## bare Cu(111), surface Cu atom (bonded to H and 9 Cu, and to Si of the adsorbate; 0.1 Å above the adsorbate-free surface's top heavy atom; one of 2 alike) beside intact adsorbed (di-sec-butylamino)silane, coverage 1.14 per nm²
r2SCAN on r2SCAN+rVV10 geometries results
Bader atomic charge q(Cu) in the electronic ground state: -0.01 e
q_Bader(Cu) with the core hole (hole charge included): 0.50 e
difference between the highest and lowest initial-state Cu 2p3/2 shifts of like atoms: 0.09 eV

## cuprite (Cu2O), complex formed by a Cl atom occupying an O lattice site and a N atom occupying an O lattice site, in the q = 0 charge state
r2SCAN meta-GGA results
Bader charge of one Cu atom 5.1 Å from the defect center: 0.55 e
Bader charge of one Cu atom 5.2 Å from the defect center: 0.55 e
Bader charge of one Cu atom 5.7 Å from the defect center: 0.55 e